{"compound": "Hf2ZnC", "space_group": "R-3m, No. 166", "system": "neutral vacancy on the carbon sublattice (VC), 28-atom cell", "method": "HSE06 hybrid DFT", "average DOS within approximately ±0.4 eV of the Fermi level [states/eV per atom]": 0.373}
{"compound": "CaMnF6", "space_group": "C2/m", "method": "r2SCAN meta-GGA", "E_form [eV atom⁻¹]": -3.29}
{"compound": "La2Pd3TiSn4", "space_group": "C222, No. 21", "system": "indium replacing tin (InSn) (site 2 of 3), 1 in 12", "method": "r2SCAN meta-GGA", "a-axis length [Å]": 6.301, "lattice parameter b [Å]": 6.304, "c-axis lattice parameter [Å]": 11.62, "⟨dNN⟩ (dopant site, 4-fold coordination) [Å]": 2.728, "relative change in mean atomic volume [%]": -0.094}
{"compound": "Cd3STe2", "space_group": "P3m1, No. 156", "method": "HSE06 hybrid DFT", "theoretical max. energy gap near EF [eV]": 0.990, "theoretical energy gap between occupied and unoccupied states [eV]": 0.990}
{"compound": "Ru3Ni", "space_group": "P-6m2", "system": "(11-20) surface, 8.0 Å film", "method": "optB86b-vdW", "E_vac − EF [eV]": 4.68}
{"compound": "LaY5PSb5", "space_group": "Cm", "method": "HSE06 hybrid DFT", "remark": "doubtful: it includes the strain energy of another functional's geometry", "energy of mixing ΔE_mix (reference states: La6PSb5 and Y6PSb5, both in space group C2/m) [meV atom⁻¹]": 6.013}
{"compound": "PdSn", "space_group": "P63/mmc, No. 194", "system": "(10-10) surface, 7.1 Å film", "method": "GGA-PBEsol", "E_vac − EF [eV]": 4.27}
{"compound": "Ir8Te5S7", "space_group": "P1", "method": "r2SCAN-L", "remark": "doubtful: it includes the strain energy of another functional's geometry", "energy of mixing ΔE_mix (reference states: Ir2S3 and Ir2Te3, both in space group Pbcn) [meV atom⁻¹]": 165.4}
{"compound": "ZrTi2V2N5", "space_group": "I4/mmm", "method": "PET-OMat-S (machine-learned potential)", "shear modulus (VRH average) [GPa]": 138.6, "Young's modulus (Voigt–Reuss–Hill average) [GPa]": 349.4, "elastic stiffness constant C11 [GPa]": 435.0, "elastic stiffness constant C12 [GPa]": 192.5, "elastic stiffness constant C13 [GPa]": 116.0, "elastic stiffness constant C33 [GPa]": 469.8}
{"compound": "Sc3CoAu2", "space_group": "P4/mmm", "system": "Zn substituting for Au, 25% Zn", "method": "r2SCAN meta-GGA", "remark": "doubtful", "total spin magnetic moment of the cell [μ_B]": 1.112}
{"compound": "AgCu2AsS4", "space_group": "Pmn21", "method": "PET-OMat-S (machine-learned potential)", "θD from the mean sound velocity [K]": 253.1}
{"compound": "Cu5Zn2Al", "system": "(100)-cut slab, about 7 Å thick ({110} on the underlying tetragonal axes)", "method": "GGA-PBEsol", "a-axis length [Å]": 3.717, "lattice parameter b [Å]": 14.05, "avg. NN distance rNN [Å]": 2.498, "geometric thickness (center to center of the outermost atoms) [Å]": 5.735}
{"compound": "YFe4Sn6", "space_group": "I-42m", "system": "(001) surface, 14.1 Å film", "method": "GGA-PBEsol", "remark": "doubtful", "net magnetic moment μ [μ_B/atom]": 0.28}
{"compound": "Pb4Sn2Se3Te3", "space_group": "P1, No. 1", "system": "neutral vacancy on the lead sublattice (VPb) (site 4 of 4), 24-atom cell, from the pure elements", "method": "vdW-DF3-opt1", "remark": "doubtful: it includes the strain energy of another functional's geometry", "defect formation enthalpy ΔHf [eV]": 1.85}
{"compound": "Ti3Rh", "space_group": "Cmcm, No. 63", "method": "GGA-PBEsol", "average volume per atom [Å^3/atom]": 15.2}
{"compound": "6H-ZnS", "method": "revPBE0", "theoretical max. energy gap near EF [eV]": 4.219, "theoretical energy gap between occupied and unoccupied states [eV]": 4.219, "experimental value": "band gap 3.84 eV (6H)"}
{"compound": "Pt2PdGe4", "space_group": "R-3m, No. 166", "system": "(11-20) surface, 6.0 Å film", "method": "r2SCAN+SOC", "remark": "doubtful: it includes the strain energy of another functional's geometry", "surface energy σ [J m⁻²]": 0.97}
{"compound": "Hf3GeO8", "space_group": "P2/m, No. 10", "system": "zirconium replacing hafnium (ZrHf) (site 1 of 2), 1 in 6", "method": "r2SCAN meta-GGA", "theoretical max. energy gap near EF [eV]": 3.116, "theoretical energy gap between occupied and unoccupied states [eV]": 3.116}
{"compound": "YScIn2N4", "space_group": "P2/m", "system": "Pb substituting for Sc, 1 in 4", "method": "MACE-MPA-0 (machine-learned potential)", "substitutional energy [eV]": 5.54}
{"compound": "CsBH4", "space_group": "F-43m, No. 216", "method": "GGA-PBEsol", "E_form [eV atom⁻¹]": -0.41, "experimental value": "CsBH4 (face-centred cubic, Fm-3m): formation enthalpy -63 kcal/mol (298 K)"}
{"compound": "V3Zn3Al", "space_group": "P63/m, No. 176", "system": "(0001) surface, 6.5 Å film", "method": "r2SCAN meta-GGA", "average DOS within approximately ±0.2 eV of the Fermi level [states/eV per atom]": 0.788}
{"compound": "TaSn3S2Se6", "space_group": "P3m1, No. 156", "system": "neutral sulfur-on-selenium antisite defect (SSe) (site 5 of 6), 36-atom cell, from the pure elements", "method": "SCAN+rVV10", "remark": "doubtful: it includes the strain energy of another functional's geometry", "defect formation enthalpy ΔHf [eV]": -0.30}
{"compound": "Rb2PdH4", "space_group": "I4/mmm, No. 139", "method": "SCAN", "electron band mass [m_0]": 0.78}
{"compound": "SnGeSSe", "space_group": "Pmmn", "system": "(100) surface, 8.0 Å film", "method": "HSE06 hybrid DFT", "theoretical electronic band gap [eV]": 1.26}
{"compound": "Sc2GeTe", "space_group": "R-3m, No. 166", "system": "antimony replacing tellurium (SbTe), 1 in 7", "method": "mBEEF", "average DOS within approximately ±0.4 eV of the Fermi level [states/eV per atom]": 0.242}
{"compound": "Mg3BN3", "space_group": "P63/mmc", "system": "Cr substituting for B, 1 in 8", "method": "r2SCAN+rVV10", "total spin magnetic moment of the cell [μ_B]": 3}
{"compound": "SrZnSb2", "space_group": "I4/mmm, No. 139", "system": "(100) surface, 4.4 Å film", "method": "GGA-PBEsol", "ionization potential (IP) [eV]": 4.23}
{"compound": "Pd6Ga8Al", "space_group": "R-3", "system": "(0001) surface, 10.3 Å film", "method": "HSE06 hybrid DFT", "remark": "doubtful: it includes the strain energy of another functional's geometry", "surface energy σ [J m⁻²]": 1.30}
{"compound": "CoPt3Ni2", "space_group": "C2/m, No. 12", "method": "BEEF-vdW", "average DOS within approximately ±0.4 eV of the Fermi level [states/eV per atom]": 1.284, "spin polarization near the Fermi level [%]": -47.58, "largest local spin magnetic moment μ_spin [μ_B]": 1.952}
{"compound": "GeS2", "space_group": "I-42d", "system": "Pt substituting for Ge, 1 in 10", "method": "GGA-PBEsol", "total spin magnetic moment of the cell [μ_B]": 2, "largest local spin magnetic moment μ_spin [μ_B]": 0.525}
{"compound": "RbFeSe2", "space_group": "C2/c", "system": "P substituting for Se, 1 in 16", "method": "PET-OMat-S (machine-learned potential)", "substitutional energy [eV]": 0.83}
{"compound": "Sr3Ga3Ge2NbO14", "space_group": "P321, No. 150", "method": "HSE06 hybrid DFT", "theoretical max. energy gap near EF [eV]": 5.189, "theoretical energy gap between occupied and unoccupied states [eV]": 5.189}